Calculations on a Ga atom (bonded to 4 O; 3.66 Å from the defect) at interstitial H (charge -1; as H on metal; nearest metals Zn at 1.7 Å, Ga at 1.7 Å, Ga at 3.1 Å, Ga at 3.4 Å and Zn at 3.5 Å) in a-InGaZnO (In:Ga:Zn = 2:2:1) with LAK on r2SCAN geometries (remark: such values missed their lab check; a learned potential made the glass; usually not the lowest form at this charge) yield a NQCC C_Q for Ga-71 of 16.0 MHz.